First-principles data

Crystal  Space group  System  Theory  Remark  Result  observed
CoPt₇  Fm-3m  Ir_Co center, 1/4 substitution  PET-OMat-S (machine-learned potential)  -  substitution energy E_sub 0.71 eV  -
CuSbSe  Pnma  neutral Cu vacancy, 24-atom cell, from the pure elements  PET-OMAD-S (machine-learned potential)  -  ΔE_f 0.23 eV  -
CoCrMnSi  F-43m  -  r2SCAN meta-GGA  doubtful: the cell may not be fully relaxed  cell length a 5.721 Å  -
Mo2SSe2Te  R3m  Sb substituting for Se (site 2 of 2), 1 in 8  r2SCAN+rVV10  -  theoretical width of the largest electronic gap close to E_F 0.298 eV; theoretical HOMO-LUMO gap 0.000 eV  -
Al₃As₃InP  R3m  -  DFT (PBEsol)  -  theoretical band gap 1.34 eV  -
TaMnCo2  Fm-3m  -  DFT (PBEsol)  -  elastic constant C12 179.4 GPa; elastic constant C44 112.8 GPa; largest local magnetic moment (spin contribution) 3.272 μB; Poisson's ratio ν_H in the Hill approximation 0.324; longitudinal acoustic velocity (polycrystalline average) 5.378 km/s; aggregate shear-wave velocity V_S 2.742 km/s  -
(11-20) magnesium oxide surface  P6₃mc  6.5 Å thick film  DFT-LDA  -  electron affinity (EA) 2.96 eV  MgO (rocksalt, Fm-3m): electron affinity = 0.85 eV (300 K)
(1 0 0) PScTi surface  P4/nmm  13.0 Å thick film  HSE06 hybrid DFT  -  theoretical band gap 0.00 eV  -
CeCoSi₂  Cmcm  Ga_Si center (3-fold site), 1/16 substitution  r2SCAN+SOC  -  density of states within about 0.4 eV of the Fermi energy 1.263 states/eV per atom  -
Cl₂HTl  P2₁/m  2D slab, layer number N = 1  rVV10  -  formation enthalpy -0.84 eV atom⁻¹  -
(11-20) GeO₆SrTe surface  P312  7.6 Å thick film  HSE12s  -  electron affinity (EA) 4.38 eV  -
HgO₂Sr  -  slab model of the (11-20) surface, around 12 Å in thickness  HSEsol  -  ionization energy 5.37 eV  -
MnFe2Ni  I4/mmm  (100) surface, 3.5 Å film  PBEsol+DMFT  -  largest persistent d-electron local moment in the paramagnet 3.880 μB; largest unscreened (instantaneous) d-shell local moment 3.965 μB  -
P₂S₄Zr₅  R-3m  neutral v_Zr center (site 2 of 3), 33-atom supercell, referenced to the pure elements  MACE-MPA-0 (machine-learned potential)  doubtful: it includes the strain energy of another functional's geometry  ΔE_f 1.79 eV  -
Cd₂Pb₄Se₅Te  P-3m1  -  PET-OMAD-S (machine-learned potential)  -  bulk modulus B 51 GPa  -
CdCs₂GeS₄  I-4  -  HSE06 hybrid DFT  -  conduction-band effective mass 0.43 mₑ  -
GePb₃Si₃Sn  Cm  -  PET-OMAD-S (machine-learned potential)  -  formation enthalpy 0.32 eV atom⁻¹  -
BiPu₂Sb  P4/mmm  -  PET-OMat-S (machine-learned potential)  -  volume 31.9 A^3/atom  -
Y2CBr2  R-3m  As substituting for C, 1 in 7  r2SCAN meta-GGA  doubtful  net μ_spin per cell 0.000 μB; largest local magnetic moment (spin contribution) 0.000 μB  -
(0 0 1) Ga₂NTa₃ surface  P4₁32  3.5 Å thick film  r2SCAN meta-GGA  -  surface energy 2.47 J/m^2  -
alpha-Y2Si2O7  P-1  neutral O vacancy (site 4 of 14), 44-atom cell, from the pure elements  DFT (PBEsol)  -  ΔE_f 5.81 eV  -
RbScTl2Cl6  R3  -  MACE-MPA-0 (machine-learned potential)  -  isotropic shear modulus μ (Hill approximation) 4.27 GPa; Young's modulus E in the Hill approximation 11.59 GPa; elastic constant C11 22.39 GPa; elastic constant C12 15.70 GPa; elastic constant C13 9.18 GPa; elastic constant C33 14.50 GPa  -
HgS₂Zn  Pmc2₁  -  SevenNet-l3i5 (machine-learned potential)  -  lowest zone-center optical phonon frequency (negative if imaginary) 28.05 cm-1  -
AuCu₂Mg  P4/mmm  neutral v_Cu center, 32-atom supercell, referenced to the pure elements  HSE06 hybrid DFT  doubtful: it includes the strain energy of another functional's geometry  ΔE_f 0.58 eV  -
As₃CsMg₂Zn₂  Pmmm  Li_Zn center, 1/8 substitution  HSE06 hybrid DFT  -  theoretical width of the largest electronic gap close to E_F 1.577 eV; theoretical HOMO-LUMO gap 0.000 eV  -
C₄OZr₈  P-4m2  neutral v_C center (site 3 of 3), calculated in a cell of 26 atoms  DFT (PBEsol)  -  density of states within about 0.4 eV of the Fermi energy 0.626 states/eV per atom  -
BeS₃Zn₂  Imm2  -  DFT (PBEsol)  -  formation enthalpy -0.91 eV atom⁻¹  -
H₆IrLa  R-3m  Ce_La center, 1/4 substitution  DFT (PBEsol)  -  cell length a 4.604 Å; unit cell dimension c 11.59 Å; average distance from the impurity site to the 12 nearest atoms 2.509 Å; ΔV_atom/V_atom -0.933 %  -
Ti3Zr2C2N3  C2/m  (100) surface, 4.5 Å film  DFT (PBEsol)  -  E_vac − E_F 3.97 eV  -
AlC₃Ta₄ MAX phase  -  -  TPSS  -  density of states within about 0.4 eV of the Fermi energy 0.303 states/eV per atom  -
Ta2Te3  P21/m  sheet, 2 layers  r2SCAN+D3(BJ)  -  density of states within about 0.2 eV of the Fermi energy 0.318 states/eV per atom  -
GaF3  R-3c  (10-10) surface, 7.2 Å film  HSE06 hybrid DFT  -  theoretical E_g (direct) 6.561 eV  bulk GaF3 (rhombohedral, R-3c): band gap = 9.6 eV